## Li2Tl2SiTe4 (Ibam)
r2SCAN+rVV10 results
volumetric mass density: 5.80 g/cm^3
ΔE vs. competing phases: 17 meV/atom
crystal binding energy relative to isolated atoms: 3.07 eV per atom

## CaSnC$_{2}$O$_{6}$ (No. 148)
r²SCAN results
volumetric mass density: 3.52 g/cm^3
ΔE vs. competing phases: 112 meV/atom
crystal binding energy relative to isolated atoms: 5.63 eV per atom